{"formula": "diamond (C)", "case": "interstitial chlorine, charge +1", "xc": "PBEsol", "remark": "from a small supercell, whose images affect the defect strongly", "distance from Cl to C (the 2 nearest C) [Å]": 1.51, "stretching force constant between Cl and C (the 2 nearest C) [eV/Å²]": 53.5, "distance from Cl to C (the 3rd to 4th nearest C) [Å]": 1.87, "stretching force constant between Cl and C (the 3rd to 4th nearest C) [eV/Å²]": 15.3}